Calculated properties

- Ba₃LaSn₂O₉ [P-3m1, #164], Ga replacing Sn (Ga_Sn), 1 in every 4 substituted: r2SCAN+SOC N(E) within ~0.4 eV of EF 0.709 states/eV per atom
- MoPd₆Zn [P4/mmm, #123], neutral vacant Mo site (Va_Mo), 32 atoms/cell: r2SCAN+SOC N(E) within ~0.4 eV of EF 0.747 states/eV per atom
- AgCu6 [I4/mmm]: GGA-PBEsol N(E) within ~0.4 eV of EF 0.290 states/eV per atom
- SnZnSeTe [Cm], neutral Zn vacancy, 36-atom cell: rVV10 N(E) within ~0.4 eV of EF 0.088 states/eV per atom